Simulation summary

We ran r²SCAN on Tl₃AsSeS₂ [Cm, no. 8] (remark: doubtful: the cell and its end members may not have kept one structure) and found that its energy of mixing from Tl3AsS3 and Tl3AsSe3 in the R3m structure is 2.056 meV/atom.